Calculated properties

Task: estimate the PBE result for AlB3P4 (P-43m) (+4.5% uniaxial strain along [111], other dimensions held).
Answer: directional harmonic mean hole mass ⟨1/mh*⟩⁻¹ 0.307 m_e

Q: What does PBEsol give for TiSiC2 (P3m1) (under biaxial strain of -0.5% in the (11-20) plane)?
A: The directional harmonic mean hole mass ⟨1/mh*⟩⁻¹ is 0.594 m_e, the strain-induced change in total energy is 0.844 meV atom⁻¹ and the average of the two in-plane principal stresses (tension taken as positive) is -1.873 GPa.